Simulation summary

HSE06 gives MgZrPtAg in F-43m (remark: doubtful: it includes the strain energy of another functional's geometry) an E_f of -0.63 eV per atom.
r2SCAN gives Ir2Pb3Sn in Pn-3m (shear strain of +3% between the [001] and [110] directions) a lowest optical phonon frequency at Γ (imaginary shown as negative) of 43.24 1/cm.